Calculated properties

PBEsol on HSE06 geometries predicts that a Co-for-Ti substitution (CoTi) in rutile TiO2 (space group #136) (spin-1 center in the +1 charge state, symmetry close to C1) (remark: this charge is never the stable one) has a net spin on all the Co atoms of 0.86 electrons, a net spin on all the O atoms of 1.20 electrons and a net spin on all the Ti atoms of -0.06 electrons.